Computed values

| Crystal | Symmetry | Theory | Remark | Heat of formation [eV per atom] |
|---|---|---|---|---|
| Au2SiSe3 | Cmc21, no. 36 | SCAN+rVV10 | - | -0.20 |
| InHf3N | Pm-3m, no. 221 | r2SCAN | - | -0.83 |
| Sr2CdO2ClBr | I4mm | r²SCAN+D3(BJ) | - | -2.41 |
| Ag2ZnGeTe4 | I-42m | vdW-DF2 | - | -0.18 |
| PdZn4La | F-43m, no. 216 | TM | - | -0.31 |
| ordered MgSi1.5Ge0.5O5 | P-1, no. 2 | PBEsol+D3 | doubtful: it includes the strain energy of another functional's geometry | -2.65 |
| Sr4PBiO | I4mm, no. 107 | LDA | - | -1.78 |
| PbB2S4 | I422 | PET-OMAD-S (machine-learned potential) | - | -0.50 |
| Y6NbS12 | R-3 | rMS-RPBEl | doubtful: it includes the strain energy of another functional's geometry | -1.70 |
| Hg2CuBSe2S2 | Pmn21, no. 31 | HSE06 | - | -0.30 |
| Y6AlGaN2 | Fm-3m | MACE-MPA-0 (machine-learned potential) | - | -0.98 |
| TiCr5 | C2/m | LDA | doubtful: it includes the strain energy of another functional's geometry | 0.01 |
| KH2PO3S | Cm | MACE-MPA-0 (machine-learned potential) | - | -1.65 |
| Al5Nb3 | Pmmm, no. 47 | MACE-MPA-0 (machine-learned potential) | - | -0.32 |
| Ca3CuSn2 | P4/mmm | r²SCAN+SOC | - | -0.46 |
| ordered PtIn0.2Al0.8 | P4/mmm, no. 123 | optB86b-vdW | doubtful: it includes the strain energy of another functional's geometry | -0.84 |